2H-tungsten diselenide, Re_W center, net spin 1 μB at charge 0 and 0 μB at charge -1 by HSE06 (remark: such barriers missed their lab check, and real ones can be far lower) -> classical electron capture barrier at charge 0 from the configuration coordinate diagram 0.03 eV, Marcus activation energy for electron capture by the defect in charge state 0 0.03 eV, Marcus barrier for hole capture in charge state -1 1.81 eV
adsorbate-free Pt(111), C atom (bonded to 3 H and N; one of 8 alike) of intact adsorbed Hf(NMe2)4, coverage 0.94 per nm² by RPBE ΔSCF on r2SCAN+rVV10 geometries (remark: not checked against measurements) -> core-level C 1s binding-energy shift (relative to C bonded to 3 H and N in gaseous Hf(NMe2)4, a mean over 8 such atoms, after adding the adsorbate-free surface's work function) -0.71 eV
amorphous mixed oxide of indium, gallium and zinc in the atomic proportions 1:1:2, Zn atom (bonded to 5 O at 1.92 to 2.33 Å), defect-free, quenched sample 8 by LAK on r2SCAN geometries (remark: such values missed their lab check; a learned potential made the glass) -> electric quadrupole interaction constant C_Q(⁶⁷Zn) 23.3 MHz
wurtzite aluminum nitride (#186), Ca_Al–Ge_Al, charge +1, spin 1/2, about C1 symmetry, nucleus: N with 4 Al at 1.86 to 1.91 Å, 2.78 Å from the atom with the most spin by r2SCAN on HSE06 geometries (remark: in a test radical the isotropic part was over 25% off the all-electron value) -> ¹⁴N Fermi contact hyperfine constant 4.96 MHz, ¹⁴N anisotropic hyperfine constant b (A∥ = a + 2b) 3.45 MHz
OH/H-terminated Si(100)-(2×1) (one of each per dimer, all OH on the same side of the dimer row), reaction O-H* + O-Sn(NMe2)3* → (O)2Sn(NMe2)2* + HNMe2 (later ligand exchange; following O-H* + Sn(NMe2)4 → O-Sn(NMe2)3* + HNMe2; the grafted Sn is bonded to one O of the surface), 1.18 nm² cell by HSE06-D3(BJ)//r2SCAN+rVV10 (remark: its k-points omit Γ, so the gap may be too wide; may be largely strain) -> calculated E_gap (thin slab, incl. surface states, after reaction, any gas product removed) 1.94 eV, slab HOMO energy vs. vacuum after reaction (any gas-phase product removed) -4.64 eV, energy of the slab's lowest unoccupied state relative to the vacuum level after reaction and removal of any gas-phase product -2.70 eV
bare bixbyite In2O3(111), surface O atom (bonded to 3 In, and to Zr of the adsorbate; 0.2 Å below the adsorbate-free surface's top heavy atom; one of 3 alike) beside reacted ZrCl4 (split into Cl3Zr (on In and O) and Cl (on In)), coverage 0.56 per nm² by HSE06 ΔSCF on r2SCAN+rVV10 geometries (remark: its lab check passed, but had no case like this; other products may be lower) -> EB(O 1s) (adsorbate-free surface E_vac = 0, calibrated to one experimental line) 535.29 eV, XPS chemical shift of O 1s from the substrate component 0.38 eV
zinc-blende gallium arsenide, Sn_Ga–V_Ga, charge 0, spin 1, about Cs symmetry, nucleus: As with 3 Ga at 2.44 to 2.46 Å, with the most spin by PBEsol on HSE06 geometries (remark: probably depends on the cell's size) -> spin density integrated over the atom's Voronoi cell 0.258 electrons
aq. reaction producing SiHF3 + SiF3(OH) from SiF3(SiF3) + H2O, undissociated molecules at 1 mol/L in pure water, no explicit solvent by DLPNO-CCSD(T)/CBS//B3LYP-D4 plus ωB97M-V/SMD solvation (remark: checked against only a few measurements) -> change in Gibbs energy on reaction at 25 °C -155.6 kJ/mol
reaction of adsorbed SiH4 with adsorbed F to form adsorbed SiH3 and adsorbed HF on the Si-terminated (110) facet of Mo5Si3 by rev-vdW-DF2 (remark: not checked against measurements) -> energy change of the surface reaction, each species adsorbed on its own 0.76 eV
clean GaN(10-10), W atom (bonded to 6 C, and to Ga of the surface) of intact adsorbed W(CO)6, coverage 1.01 per nm² by r2SCAN on r2SCAN+rVV10 geometries (remark: at best metastable, as a reacted form is lower) -> Bader charge on W in the ground state 1.53 e, Bader charge of W with the core hole (hole charge included) 1.23 e, increase in the adsorbate's Bader electron population with the core hole (an overestimate of the charge transfer) 0.32
scission of surface-bound Zn(C2H5)2 into surface-bound Zn(C2H5) and C2H5 on Mo(110) predosed with Cl to 8.0 atoms/nm², 1.12 nm² cell by RPBE//rev-vdW-DF2 (remark: the layer rearranges into a higher form than its reference, and a lower one may exist; the saddle has no imaginary mode on a rigid slab; the reactant is unbound in this method, so this means little) -> activation barrier relative to the adsorbed reactant 0.31 eV
molybdenum disilicide (MoSi2) (#139), isolated [110] wire in vacuum, 2 nm in diameter,, 106 atoms per repeat, as Mo36Si70 by r²SCAN (remark: magnetic here, unlike the bulk, perhaps spuriously; functionals differ widely on its moments; its moments gain little, and may vanish with more k-points) -> density of states at the Fermi level 0.241 states/(eV atom)
Zn_Sc in ScSi(010) (Sc termination, depth 4.8 Å), axes c < a < b by rev-vdW-DF2 (remark: this method missed its lab check on pure metals) -> E_f(Zn_Sc) with respect to solid Zn and Sc 2.67 eV
HfO2 on Si(001), Si atom (bonded to 1 O at 1.72 Å and 2 Si at 2.40 to 2.42 Å; 2.1 Å from the defect's centre; 0.3 Å into the Si from the interface) at an O vacancy with added 2 H (charge +2; 1.4 Å into the amorphous HfO2 from the interface) in a stack by PBEsol ΔSCF on HSE06 geometries (remark: atoms' shifts narrowly missed their lab check; one small model of the interface; the passivant doesn't stay bonded at the defect; the frozen core made Si's shifts 12% too large in test molecules) -> BE(Si 2p) − mean BE(Si 2p inside defect-free Si) 1.15 eV, initial-state component of the Si 2p binding-energy shift, referenced to the average peak position inside the pristine silicon 1.06 eV, Si 2p BE shift due to core-hole screening, relative to the mean line inside the Si in the absence of the defect 0.09 eV
amorphous In-Ga-Zn oxide (In:Ga:Zn = 2:1:1), In atom (neighbours O at 2.11, 2.12, 2.14, 2.16 and 2.36 Å; nearest metal Ga at 2.98 Å; 2.35 Å from the defect) at an O vacancy with one H 2.3 Å away (charge 0; as H on metal; the missing O was bonded to 4 In; the metals nearest to the vacant site are In at 1.9 Å, In at 2.3 Å, In at 2.6 Å, In at 2.8 Å and In at 3.5 Å) by HSE06 on r2SCAN geometries (remark: a learned potential made the glass; this form is never the stable one in HSE06) -> l = 0 component of the spin population in the atom's PAW augmentation sphere 0.008 electrons, np↑ − np↓ within the atomic PAW sphere 0.009 electrons, d-projected spin population within the atomic PAW sphere 0.004 electrons
a free-standing (001) film of 6 cation layers cut from polar orthorhombic (Pca21) HfO2, polar axis c, 1×2 cell, with 3 × (F⁻ added on the positive face and O replaced by F on the negative face) per 52 Å² cell by r2SCAN+rVV10 (remark: not checked against measurements; it may have no barrier to the lower form; only metastable; the k-mesh can miss a band edge) -> EA of the negatively polarized surface 3.07 eV